Calculated properties

Mo(HI)(NH)I2* → Mo(NH)I2* + HI* on the Mo/N-terminated β-Mo2N(001) surface was studied in rev-vdW-DF2 (remark: the path may not begin at the reactant's pose), where its transition-state Mo–I bond length for the bond being broken equals 3.41 Å, its imaginary frequency of the transition state (magnitude, rigid slab) equals 42 1/cm, its net charge on the adsorbate at the saddle point (Bader partitioning) equals -1.16 e and its E_ZPE(TS) − E_ZPE(IS) equals -0.02 eV.